DFT results

Within PBEsol on r2SCAN+rVV10 geometries, a free-standing (001) film of 6 cation layers cut from α-PbO2-type (Pbcn) TiO2 (indexed on a 4.5 × 5.5 × 4.9 Å cell, bare) (remark: not checked against measurements; these methods wrongly put other TiO2 phases below rutile) is found to have an excess energy over the rutile-type (P42/mnm) bulk crystal of 287.1 meV per cation and an energy of the parent bulk crystal relative to bulk rutile (P42/mnm) of -23.0 meV per cation.